* Ca3PdZn8 [C2/m], Cd substituting for Ca (16-fold site), 1 in 9: optPBE-vdW DOS near E$_{F}$ (about ±0.4 eV) 0.413 states/eV per atom